DFT results

HfO2/In-terminated InAs(001), As atom (bonded to 1 Si at 2.42 Å and 3 In at 2.67 to 2.74 Å; bonded to the added Si; 1.9 Å into the InAs from the interface) at an In dangling bond (backed by two As and one O) with Si in place of the In (charge +1; spin moment 1 μB; 0.1 Å into the InAs from the interface) in a stack
functional: PBEsol ΔSCF on HSE06 geometries
remark: atoms' shifts narrowly missed their lab check; one small model of the interface
initial-state (IS) core-level shift ΔEIS of As 3d, with the mean binding energy inside the defect-free InAs taken as zero: 0.32 eV
As 3d core-level shift due to final-state screening, measured from the interior average of the InAs with the defect absent: -0.03 eV